Relaxed structures from a DFT study of these cases:
- Ti on Al's site with added H near the interface of amorphous Al2O3 on amorphous InGaZnO4
- Ti on Al's site near the interface of amorphous Al2O3 on amorphous InGaZnO4

They can include metastable forms and reference structures, such as a clean host or a free molecule. Learned potentials proposed many of the starting structures, and made any amorphous part.

A periodic cell (Al51Ga20In20O158TiZn20, charge +1), relaxed in r2SCAN:
270
Lattice="11 0 0 0 11 0 0 0 25.6374" pbc="T T T"
O 7.574 9.474 0.245
O 0.28 9.91 0.238
Ga 8.279 3.728 0.321
In 2.567 3.955 0.504
Zn 6.912 0.243 0.66
Zn 3.557 0.537 0.702
O 5.706 7.174 0.654
Ga 5.696 5.296 1.086
O 8.97 5.306 1.075
In 3.588 7.515 1.085
O 1.397 7.707 1.127
In 9.414 9.085 1.085
O 5.868 3.227 1.176
In 10.945 6.134 1.159
O 3.841 5.387 1.329
O 3.099 2.208 1.641
O 9.063 2.645 1.625
Zn 10.968 2.889 1.645
O 3.354 9.798 1.6
O 0.404 0.966 1.756
Zn 1.477 9.629 1.832
O 0.923 4.467 2.175
O 5.808 0.28 2.322
O 9.667 7.513 2.548
O 8.83 10.555 2.549
Ga 5.816 2.099 2.565
O 6.425 5.564 2.868
Zn 8.465 5.78 2.935
Ga 10.405 0.295 3.133
O 4.357 7.712 3.096
Ga 2.888 2.022 3.436
Zn 8.864 2.849 3.535
O 0.434 9.71 3.499
In 4.328 9.891 3.478
O 1.109 6.72 3.704
O 7.165 2.052 3.837
O 4.635 2.691 3.887
Zn 5.037 4.698 3.983
Ga 1.371 4.878 3.954
Ga 10.77 7.957 3.977
O 2.955 0.364 4.178
In 7.467 10.914 4.228
O 1.672 3.011 4.341
O 9.354 4.539 4.255
Zn 2.926 7.131 4.276
In 6.091 7.346 4.312
O 10.11 1.446 4.538
O 3.246 5.196 4.547
O 6.074 9.417 4.485
Zn 1.638 10.167 5.017
O 7.975 6.937 5.051
O 3.018 8.839 5.144
Ga 5.804 2.413 5.48
O 6.226 4.23 5.536
Zn 0.134 2.917 5.604
O 8.816 10.086 5.641
O 10.729 8.117 5.778
O 0.868 4.882 5.88
O 6.733 0.942 6.03
In 8.297 5.017 5.965
O 5.116 6.823 6.144
In 2.832 4.029 6.319
O 4.203 2.314 6.538
In 9.837 0.525 6.684
Zn 0.351 6.516 6.728
In 8.757 8.241 6.683
O 0.901 10.733 6.726
In 3.941 8.297 6.943
Zn 2.802 0.909 7.013
O 1.546 2.5 7.108
O 9.757 2.635 7.052
O 4.246 10.414 7.305
Zn 5.667 5.395 7.395
O 9.46 6.275 7.381
O 1.831 7.636 7.612
In 6.463 10.846 7.745
O 7.451 4.471 7.824
Ga 0.861 9.233 7.836
O 7.07 8.823 7.857
O 4.002 4.498 7.996
O 8.495 0.43 8.375
In 8.116 2.6 8.519
Ga 4.454 2.716 8.463
O 10.179 8.917 8.526
O 6.108 1.886 8.636
In 0.302 3.078 8.686
Zn 8.554 5.604 9.017
O 3.347 1.221 9.084
O 4.236 8.343 9.064
Ga 3.902 10.253 9.171
O 5.968 6.108 9.325
O 1.998 9.779 9.283
O 10.963 1.13 9.399
O 9.56 3.932 9.585
Zn 2.305 7.657 9.606
In 6.324 8.152 9.678
O 5.652 10.444 9.937
Zn 1.643 0.542 9.989
O 1.644 3.819 10.077
Ga 10.045 7.975 10.135
O 4.638 3.398 10.336
O 8.37 7.107 10.287
In 9.397 0.242 10.385
Ga 4.771 5.269 10.412
O 0.568 7.018 10.473
Zn 6.09 1.523 10.592
O 8.034 1.832 10.65
O 3.239 6.383 10.77
Ga 2.973 2.925 11.081
O 9.784 9.425 11.342
O 2.264 1.324 11.63
In 9.333 3.238 11.588
In 1.388 5.369 11.593
O 3.314 9.29 11.788
Zn 7.544 6.334 12.024
Ga 4.201 7.483 12.036
O 5.861 8.501 12.001
Zn 4.973 10.322 12.007
O 5.422 5.935 12.104
O 5.168 1.187 12.233
O 10.232 1.314 12.354
O 2.92 4.129 12.44
O 7.924 4.517 12.374
O 10.772 4.396 12.485
Ga 1.037 1.264 12.945
Ga 9.791 8.896 13.139
O 8.264 7.777 13.299
Ga 2.255 9.127 13.307
O 0.513 8.167 13.446
Zn 4.358 4.786 13.454
O 3.189 7.388 13.552
Ga 5.901 1.822 13.75
O 7.74 2.079 13.791
Ga 6.641 8.543 13.772
O 1.365 10.719 13.873
O 5.784 3.647 14.037
Al 7.617 3.936 14.008
Al 0.053 4.144 14.24
O 1.357 5.365 14.198
O 6.371 10.291 14.152
O 0.771 2.476 14.277
O 9.453 10.172 14.409
In 9.521 1.317 14.492
Al 0.786 6.945 14.699
O 9.339 3.755 14.818
O 7.299 5.503 14.949
O 3.034 9.298 15.089
O 5.718 7.66 15.222
O 4.071 5.726 15.296
O 10.149 6.638 15.251
Al 3.636 7.585 15.358
O 5.406 1.421 15.527
Al 1.798 10.422 15.657
O 2.979 3.374 15.765
Al 6.281 10.911 15.783
Al 2.358 5.078 15.877
Al 5.732 5.721 15.877
Ti 8.58 6.43 15.949
O 1.968 6.981 15.978
Al 1.314 2.477 16.083
Al 9.392 9.739 16.14
O 0.483 4.137 16.189
O 2.176 0.978 16.281
O 8.259 8.316 16.287
O 10.432 1.769 16.384
Al 4.515 2.761 16.414
O 0.215 9.777 16.393
O 8.023 10.975 16.456
Al 9.736 3.447 16.682
O 5.658 4.134 16.814
O 5.499 9.757 16.824
Al 6.512 8.259 16.933
O 7.97 2.673 17.193
O 8.811 5.015 17.166
O 6.699 6.455 17.29
O 4.005 7.671 17.28
Al 7.204 4.171 17.656
O 2.463 5.176 17.712
O 2.616 10.115 17.657
Al 4.122 9.323 17.842
Al 7.915 1.075 17.876
O 4.204 1.937 17.936
O 1.446 2.533 18.064
Al 0.843 9.575 18.092
Al 2.557 1.018 18.151
Al 2.633 6.867 18.163
O 10.193 3.431 18.518
Al 1.129 4.301 18.543
O 1.276 7.936 18.52
O 6.432 0.521 18.637
O 6.78 8.513 18.702
O 10.108 9.107 18.666
Al 10.863 1.785 18.811
O 0.049 5.699 18.825
O 0.83 0.192 18.883
O 9.312 0.819 18.882
Al 7.176 6.781 19.123
Al 9.415 4.986 19.242
O 7.419 4.695 19.318
O 8.905 6.773 19.288
Al 10.644 7.404 19.264
Al 5.052 1.497 19.473
O 4.519 9.335 19.608
O 3.383 6.74 19.828
Al 6.342 9.945 19.814
Al 9.442 10.291 19.77
O 3.284 0.846 19.883
O 1.847 4.23 20.272
O 5.893 6.367 20.279
O 5.944 2.781 20.441
O 0.44 1.897 20.537
O 7.934 10.202 20.565
Al 4.777 7.736 20.68
Al 0.964 0.168 20.786
Al 6.095 4.609 20.779
O 5.514 0.336 20.874
O 2.038 9.721 20.863
O 9.743 4.679 20.961
Al 2.91 5.482 20.966
O 0.059 7.436 20.99
Al 3.727 10.442 20.962
O 10.42 10.372 21.166
O 6.163 8.743 21.422
Al 1.32 3.03 21.477
O 4.331 4.579 21.59
Al 6.556 1.639 21.825
Al 0.033 5.762 21.831
Al 1.624 8.138 21.765
O 3.596 8.199 21.983
O 1.812 6.263 22.111
Al 7.531 9.585 22.171
O 8.227 2.324 22.251
O 7.15 4.858 22.279
Al 8.822 4.175 22.398
O 2.693 2.452 22.496
O 1.008 0.421 22.593
O 0.464 4.001 22.64
O 3.842 10.907 22.771
Al 4.122 3.405 22.917
Al 10.586 10.221 22.937
O 6.928 0.085 23.011
O 9.016 9.065 23.019
O 5.589 2.428 23.118
O 9.764 5.927 23.105
Al 2.471 0.862 23.338
O 0.728 8.803 23.281
O 4.997 6.394 23.601
Al 4.136 7.874 23.617
Al 6.561 5.748 23.71
Al 9.265 7.451 23.785
Al 5.313 10.803 23.761
Al 8.698 1.721 23.873
O 9.978 0.522 24.212
O 9.304 3.528 24.186
O 7.561 7.151 24.196
O 5.362 9.091 24.238
Al 0.089 3.94 24.33
O 4.044 3.489 24.687
O 2.831 8.044 24.76
O 2.152 0.555 25
Al 5.703 2.658 25.012
Al 1.044 8.375 25.018
O 6.687 4.589 25.085
O 5.179 0.815 25.22
O 7.491 1.945 25.176
O 0.992 5.153 25.209
Al 6.562 8.215 25.215
O 10.249 7.66 25.253
O 0.56 2.58 25.35
Al 0.44 0.748 25.523

A periodic cell (Al51Ga20In20O158TiZn20, charge +1), relaxed in HSE06:
270
Lattice="11 0 0 0 11 0 0 0 25.6374" pbc="T T T"
O 7.56 9.47 0.214
O 0.238 9.911 0.231
Ga 8.283 3.76 0.303
In 2.569 3.954 0.497
Zn 6.893 0.234 0.638
Zn 3.512 0.55 0.648
O 5.671 7.205 0.627
In 9.388 9.071 1.044
Ga 5.671 5.321 1.055
O 8.966 5.33 1.08
In 10.941 6.132 1.139
In 3.552 7.523 1.057
O 1.37 7.715 1.108
O 5.833 3.229 1.163
O 3.82 5.403 1.285
O 3.051 2.204 1.64
O 9.064 2.683 1.608
Zn 10.975 2.888 1.615
O 3.32 9.828 1.589
O 0.378 0.957 1.725
Zn 1.442 9.645 1.817
O 0.911 4.474 2.186
O 5.819 0.289 2.328
O 9.66 7.534 2.514
O 8.803 10.561 2.483
Ga 5.802 2.112 2.554
O 6.364 5.574 2.844
Zn 8.436 5.804 2.935
Ga 10.369 0.282 3.086
O 4.269 7.712 3.066
Ga 2.847 2.01 3.439
Zn 8.849 2.856 3.514
O 0.415 9.721 3.503
In 4.254 9.882 3.467
O 1.068 6.705 3.719
O 7.148 2.068 3.821
O 4.601 2.666 3.879
Ga 10.752 7.969 3.944
Zn 4.991 4.673 3.966
Ga 1.351 4.866 3.975
In 7.369 10.905 4.108
O 2.906 0.351 4.178
O 9.317 4.543 4.258
Zn 2.88 7.114 4.276
In 6.001 7.329 4.257
O 1.646 3.006 4.361
O 6.012 9.387 4.41
O 10.116 1.448 4.489
O 3.216 5.177 4.582
O 7.889 6.889 4.958
Zn 1.599 10.162 5.065
O 2.968 8.82 5.153
Ga 5.748 2.41 5.478
O 6.181 4.224 5.519
O 8.738 10.058 5.474
Zn 0.165 2.93 5.671
O 10.619 8.097 5.741
O 6.615 0.885 5.945
O 0.871 4.9 5.92
In 8.26 5.011 5.942
O 5.076 6.841 6.115
In 2.817 4.045 6.392
In 9.776 0.509 6.465
In 8.632 8.21 6.503
O 4.194 2.344 6.591
Zn 0.27 6.54 6.736
O 0.797 10.702 6.765
In 3.885 8.288 6.939
Zn 2.827 0.928 7.097
O 9.8 2.572 7.064
O 1.556 2.507 7.187
Zn 5.668 5.379 7.335
O 4.201 10.381 7.318
O 9.358 6.327 7.367
O 1.724 7.691 7.649
In 6.41 10.808 7.66
O 7.468 4.407 7.769
O 7.1 8.811 7.793
O 4.035 4.503 8.038
Ga 0.822 9.301 7.991
O 8.483 0.41 8.151
In 8.129 2.549 8.484
Ga 4.466 2.702 8.548
O 6.129 1.867 8.662
In 0.266 3.01 8.775
O 10.183 9.072 8.829
Zn 8.518 5.574 9.027
O 4.254 8.294 9.024
O 3.397 1.157 9.112
Ga 3.937 10.185 9.216
O 6.03 6.095 9.251
O 2.029 9.773 9.379
O 9.462 3.834 9.627
Zn 2.277 7.567 9.589
In 6.376 8.124 9.625
O 10.997 1.159 9.679
O 5.762 10.333 9.812
O 1.649 3.907 10.021
In 9.432 10.89 9.98
Zn 1.734 0.545 10.113
Ga 4.747 5.283 10.278
O 4.552 3.429 10.37
O 8.367 7.076 10.372
Ga 10.032 7.95 10.39
Zn 6.196 1.224 10.541
O 0.518 6.919 10.463
O 8.147 1.487 10.583
O 3.275 6.394 10.73
Ga 2.905 3.059 11.158
O 9.828 9.464 11.476
In 9.192 2.913 11.615
In 1.167 5.288 11.602
O 2.265 1.442 11.71
O 3.511 9.315 11.785
Ga 4.31 7.453 11.946
O 5.452 5.86 11.996
O 6.031 8.395 12.007
Zn 7.499 6.224 12.08
O 5.276 1.105 12.188
O 10.997 3.443 12.327
Zn 5.17 10.225 12.308
O 8.092 4.444 12.424
O 2.777 4.256 12.535
O 10.215 0.816 12.865
Ga 0.958 1.48 12.964
Ga 10.558 9.911 13.181
Ga 2.451 9.099 13.286
Zn 4.348 4.848 13.411
O 0.698 8.371 13.357
O 3.385 7.368 13.502
O 0.369 5.638 13.55
Ga 5.877 1.881 13.687
O 7.744 2.052 13.797
O 8.088 7.243 13.79
O 1.424 10.738 13.792
O 5.777 3.67 13.913
Ga 6.665 8.368 13.86
Al 7.644 3.885 14.039
Al 0.023 3.994 14.112
O 6.265 10.124 14.128
O 0.976 2.521 14.397
Al 0.611 7.042 14.522
O 9.538 9.986 14.715
O 9.38 3.754 14.814
In 9.257 1.099 14.906
O 7.239 5.263 15.136
O 3.134 9.281 15.073
O 4.05 5.667 15.332
Al 3.621 7.509 15.326
O 5.68 7.561 15.323
O 5.259 1.395 15.401
O 1.928 6.777 15.62
O 10.22 7.319 15.581
Al 1.928 10.465 15.572
Ti 8.503 6.601 15.662
Al 6.16 10.902 15.717
O 3.025 3.406 15.871
Al 5.679 5.655 15.933
O 0.615 4.301 16.02
Al 1.383 2.534 16.124
Al 2.392 5.065 16.063
Al 9.861 9.026 16.189
O 7.777 0.324 16.284
O 2.206 0.991 16.302
O 0.538 9.658 16.346
Al 4.542 2.735 16.434
O 8.145 8.297 16.364
O 10.505 1.912 16.508
Al 9.783 3.63 16.649
O 5.499 9.732 16.832
O 5.64 4.088 16.87
O 8.915 5.233 17.043
Al 6.452 8.203 16.973
O 8.047 2.854 17.206
O 3.88 7.668 17.292
O 6.631 6.383 17.357
Al 7.276 4.398 17.532
O 2.731 10.193 17.742
Al 7.839 1.214 17.805
O 2.44 5.25 17.83
O 4.24 1.909 17.945
Al 4.158 9.305 17.875
O 1.501 2.606 18.056
Al 1.012 9.616 18.059
Al 2.598 1.053 18.158
Al 2.678 6.888 18.363
O 10.121 9.127 18.404
O 10.279 3.568 18.473
Al 10.838 1.826 18.618
O 1.327 7.978 18.566
O 6.44 0.557 18.66
Al 1.117 4.328 18.66
O 6.705 8.476 18.726
O 0.822 0.226 18.803
O 9.278 0.86 18.755
O 0.091 5.772 18.908
Al 9.429 5.077 19.23
Al 7.196 6.769 19.156
O 7.483 4.776 19.272
O 8.927 6.865 19.335
Al 10.66 7.461 19.257
Al 5.072 1.519 19.488
O 4.529 9.345 19.643
Al 9.453 10.323 19.601
Al 6.348 9.973 19.797
O 3.281 0.9 19.917
O 3.437 6.74 19.948
O 1.856 4.255 20.344
O 5.927 6.377 20.342
O 0.415 1.94 20.419
O 5.969 2.815 20.448
O 7.976 10.172 20.475
Al 0.951 0.22 20.688
Al 4.833 7.764 20.747
Al 6.125 4.623 20.791
O 2.031 9.764 20.829
O 5.533 0.361 20.883
O 9.745 4.719 20.943
O 0.074 7.505 20.985
O 10.427 10.361 21.027
Al 3.717 10.468 20.952
Al 2.925 5.483 21.07
O 6.189 8.786 21.442
Al 1.266 3.007 21.471
O 4.348 4.574 21.642
Al 6.579 1.672 21.815
Al 0.025 5.804 21.798
Al 1.63 8.19 21.76
O 3.591 8.266 21.993
O 1.79 6.304 22.14
Al 7.576 9.63 22.113
O 8.24 2.358 22.245
O 7.164 4.863 22.294
Al 8.853 4.213 22.395
O 0.961 0.488 22.496
O 2.655 2.467 22.503
O 0.41 3.99 22.627
Al 10.581 10.25 22.834
O 3.828 10.941 22.752
Al 4.114 3.365 22.917
O 6.968 0.112 22.983
O 9.041 9.088 22.963
O 5.58 2.393 23.12
O 9.757 5.957 23.072
Al 2.425 0.858 23.289
O 0.742 8.877 23.26
O 5.015 6.474 23.574
Al 4.125 7.937 23.623
Al 6.557 5.774 23.7
Al 9.258 7.478 23.747
Al 5.325 10.854 23.711
Al 8.686 1.737 23.859
O 9.972 0.534 24.157
O 9.294 3.555 24.196
O 7.561 7.179 24.175
O 5.344 9.149 24.229
Al 0.085 3.924 24.321
O 4.042 3.48 24.681
O 2.808 8.066 24.754
O 2.104 0.527 24.944
Al 5.696 2.651 25.014
Al 1.018 8.408 24.997
O 6.673 4.628 25.093
O 5.173 0.817 25.211
O 7.484 1.965 25.165
O 0.987 5.12 25.217
O 10.25 7.667 25.21
Al 6.534 8.233 25.174
O 0.543 2.561 25.328
Al 0.403 0.738 25.487

A periodic cell (Al51Ga20In20O158TiZn20, charge +1), relaxed in HSE06:
270
Lattice="11 0 0 0 11 0 0 0 25.6374" pbc="T T T"
O 7.561 9.471 0.214
O 0.239 9.912 0.23
Ga 8.283 3.761 0.302
In 2.57 3.955 0.496
Zn 6.893 0.235 0.637
Zn 3.513 0.551 0.647
O 5.671 7.206 0.626
In 9.388 9.072 1.043
Ga 5.671 5.322 1.054
O 8.966 5.331 1.079
In 10.941 6.133 1.138
In 3.553 7.524 1.056
O 1.37 7.716 1.107
O 5.833 3.23 1.162
O 3.821 5.404 1.284
O 3.051 2.205 1.639
O 9.064 2.685 1.607
Zn 10.976 2.889 1.614
O 3.32 9.829 1.588
O 0.378 0.958 1.724
Zn 1.442 9.646 1.817
O 0.911 4.475 2.185
O 5.819 0.29 2.327
O 9.661 7.535 2.513
O 8.803 10.561 2.482
Ga 5.802 2.113 2.554
O 6.364 5.575 2.843
Zn 8.436 5.804 2.933
Ga 10.369 0.283 3.085
O 4.27 7.713 3.066
Ga 2.847 2.011 3.438
Zn 8.849 2.857 3.513
O 0.415 9.722 3.503
In 4.254 9.883 3.466
O 1.069 6.707 3.719
O 7.149 2.069 3.821
O 4.602 2.667 3.878
Ga 10.752 7.97 3.943
Zn 4.992 4.674 3.965
Ga 1.351 4.867 3.974
In 7.369 10.906 4.108
O 2.907 0.352 4.177
O 9.317 4.544 4.258
Zn 2.881 7.115 4.276
In 6.001 7.33 4.257
O 1.647 3.007 4.36
O 6.013 9.388 4.409
O 10.116 1.448 4.489
O 3.216 5.178 4.582
O 7.889 6.891 4.958
Zn 1.599 10.163 5.065
O 2.968 8.822 5.153
Ga 5.748 2.411 5.477
O 6.181 4.225 5.518
O 8.738 10.059 5.474
Zn 0.165 2.931 5.671
O 10.619 8.098 5.74
O 6.615 0.886 5.945
O 0.872 4.901 5.919
In 8.261 5.013 5.941
O 5.075 6.842 6.115
In 2.818 4.046 6.391
In 9.777 0.51 6.464
In 8.633 8.211 6.504
O 4.194 2.345 6.591
Zn 0.271 6.541 6.735
O 0.798 10.703 6.764
In 3.886 8.289 6.939
Zn 2.827 0.929 7.097
O 9.8 2.573 7.063
O 1.556 2.508 7.187
Zn 5.668 5.38 7.335
O 4.202 10.382 7.317
O 9.359 6.328 7.367
O 1.724 7.692 7.648
In 6.41 10.809 7.66
O 7.468 4.408 7.769
O 7.1 8.812 7.793
O 4.035 4.504 8.037
Ga 0.822 9.302 7.99
O 8.483 0.411 8.151
In 8.129 2.55 8.483
Ga 4.466 2.703 8.548
O 6.13 1.868 8.662
In 0.267 3.011 8.774
O 10.183 9.074 8.829
Zn 8.519 5.575 9.026
O 4.255 8.295 9.024
O 3.397 1.158 9.111
Ga 3.937 10.186 9.216
O 6.03 6.096 9.25
O 2.029 9.774 9.378
O 9.463 3.835 9.626
Zn 2.277 7.569 9.589
In 6.376 8.125 9.625
O 10.997 1.16 9.678
O 5.762 10.334 9.812
O 1.649 3.909 10.02
In 9.432 10.891 9.98
Zn 1.734 0.546 10.113
Ga 4.747 5.284 10.278
O 4.553 3.43 10.369
O 8.367 7.077 10.371
Ga 10.032 7.951 10.389
Zn 6.196 1.226 10.54
O 0.518 6.92 10.462
O 8.147 1.488 10.583
O 3.275 6.395 10.73
Ga 2.905 3.06 11.158
O 9.827 9.465 11.475
In 9.192 2.915 11.614
In 1.167 5.29 11.601
O 2.266 1.443 11.709
O 3.512 9.317 11.783
Ga 4.31 7.455 11.946
O 5.452 5.862 11.995
O 6.031 8.396 12.005
Zn 7.5 6.226 12.079
O 5.276 1.107 12.187
O 10.997 3.446 12.326
Zn 5.171 10.226 12.306
O 8.091 4.446 12.423
O 2.777 4.257 12.534
O 10.215 0.817 12.864
Ga 0.959 1.481 12.963
Ga 10.558 9.912 13.181
Ga 2.451 9.101 13.285
Zn 4.348 4.849 13.41
O 0.699 8.373 13.356
O 0.37 5.64 13.549
O 3.385 7.37 13.501
Ga 5.877 1.883 13.686
O 7.744 2.054 13.795
O 8.089 7.245 13.789
O 1.425 10.739 13.791
O 5.778 3.672 13.913
Ga 6.665 8.37 13.858
Al 7.644 3.887 14.038
Al 0.024 3.996 14.11
O 6.266 10.126 14.126
O 0.976 2.523 14.396
Al 0.612 7.044 14.521
O 9.538 9.988 14.714
O 9.381 3.755 14.812
In 9.258 1.101 14.905
O 7.24 5.265 15.134
O 3.135 9.283 15.071
O 4.05 5.669 15.331
Al 3.621 7.511 15.325
O 5.68 7.562 15.322
O 5.26 1.397 15.399
O 1.928 6.778 15.619
O 10.22 7.32 15.58
Al 1.929 10.467 15.571
Ti 8.503 6.602 15.66
Al 6.161 10.904 15.716
O 3.025 3.408 15.87
Al 5.68 5.657 15.931
O 0.616 4.303 16.019
Al 1.383 2.536 16.122
Al 2.392 5.067 16.062
Al 9.862 9.027 16.188
O 7.777 0.326 16.283
O 2.206 0.993 16.301
O 0.539 9.66 16.345
Al 4.543 2.736 16.432
O 8.145 8.299 16.363
O 10.506 1.914 16.506
Al 9.784 3.632 16.648
O 5.5 9.733 16.831
O 5.641 4.089 16.869
O 8.915 5.235 17.042
Al 6.452 8.205 16.971
O 8.047 2.856 17.204
O 3.881 7.67 17.291
O 6.632 6.385 17.356
Al 7.277 4.4 17.53
O 2.732 10.195 17.74
Al 7.839 1.215 17.804
O 2.441 5.252 17.829
O 4.241 1.911 17.944
Al 4.159 9.307 17.873
O 1.502 2.608 18.054
Al 1.012 9.618 18.058
Al 2.599 1.055 18.157
Al 2.678 6.889 18.362
O 10.121 9.129 18.402
O 10.28 3.57 18.471
Al 10.839 1.828 18.617
O 1.327 7.979 18.565
O 6.441 0.558 18.658
Al 1.117 4.33 18.659
O 6.705 8.478 18.725
O 0.822 0.228 18.801
O 9.279 0.862 18.753
O 0.091 5.773 18.907
Al 9.43 5.078 19.229
Al 7.196 6.771 19.155
O 7.483 4.777 19.27
O 8.927 6.867 19.333
Al 10.661 7.463 19.256
Al 5.072 1.52 19.487
O 4.529 9.347 19.642
Al 9.454 10.325 19.599
Al 6.349 9.975 19.796
O 3.282 0.902 19.915
O 3.438 6.741 19.946
O 1.857 4.256 20.342
O 5.927 6.379 20.34
O 0.416 1.942 20.418
O 5.97 2.816 20.446
O 7.976 10.173 20.474
Al 0.952 0.222 20.686
Al 4.833 7.766 20.745
Al 6.125 4.625 20.789
O 2.031 9.766 20.828
O 5.534 0.363 20.881
O 9.745 4.721 20.942
O 0.075 7.506 20.983
O 10.428 10.363 21.026
Al 3.718 10.47 20.951
Al 2.925 5.484 21.068
O 6.189 8.788 21.44
Al 1.267 3.008 21.469
O 4.348 4.575 21.64
Al 6.579 1.673 21.813
Al 0.025 5.806 21.797
Al 1.631 8.192 21.758
O 3.591 8.267 21.992
O 1.79 6.305 22.138
Al 7.577 9.631 22.111
O 8.24 2.359 22.244
O 7.165 4.865 22.293
Al 8.853 4.214 22.394
O 0.962 0.489 22.494
O 2.655 2.469 22.502
O 0.41 3.991 22.626
Al 10.581 10.251 22.832
O 3.829 10.942 22.751
Al 4.114 3.366 22.916
O 6.968 0.114 22.982
O 9.041 9.09 22.961
O 5.58 2.394 23.118
O 9.758 5.958 23.071
Al 2.426 0.859 23.288
O 0.742 8.879 23.258
O 5.015 6.475 23.573
Al 4.125 7.938 23.622
Al 6.558 5.775 23.699
Al 9.259 7.48 23.746
Al 5.325 10.855 23.71
Al 8.686 1.738 23.858
O 9.972 0.535 24.155
O 9.294 3.556 24.195
O 7.562 7.18 24.174
O 5.344 9.15 24.228
Al 0.085 3.925 24.32
O 4.042 3.481 24.68
O 2.808 8.067 24.753
O 2.105 0.528 24.943
Al 5.696 2.652 25.013
Al 1.018 8.409 24.996
O 6.673 4.629 25.092
O 5.174 0.818 25.21
O 7.484 1.966 25.164
O 0.987 5.121 25.216
O 10.25 7.668 25.209
Al 6.534 8.234 25.174
O 0.544 2.562 25.327
Al 0.403 0.739 25.486
